First-principles data

Calculations on rhombohedral Ga3Hf2Ni in R-3m, #166 with r²SCAN yield a length of lattice vector a of 5.175 angstrom, a c of 12.18 angstrom, a crystal density of 11.01 g/cc, an avg. NN distance rNN of 2.655 angstrom and an average nearest-neighbor distance around Hf (CN = 16) of 3.029 angstrom.